Calculated properties

## ordered Mg0.5Hg0.5Se (space group R3m), under an applied pressure of 4.5 GPa
PBE+D3(BJ) results
remark: doubtful: the cell isn't fully relaxed
hole mass (harmonic mean over directions): 0.147 m_e